[LAK on r2SCAN geometries] amorphous InGaZnO4 of low density (5.24 g/cm³), In atom (neighbours O at 2.10, 2.14, 2.15 and 2.24 Å; nearest metal Zn at 3.09 Å; 2.32 Å from the defect) with the most spin in its sphere at an O vacancy (charge +1; the missing O was bonded to 1 In, 1 Ga and 1 Zn; nearest metals In at 2.3 Å, Zn at 2.6 Å, Zn at 2.8 Å, Ga at 2.9 Å and In at 3.1 Å) (remark: a learned potential made the glass; it may ionize in a larger cell; this form is never the stable one in HSE06): site-projected s spin magnetisation (PAW sphere) = 0.173 electrons, α minus β p-electron population in the atom's PAW sphere = 0.070 electrons, d-orbital spin population in the atom's PAW sphere = -0.002 electrons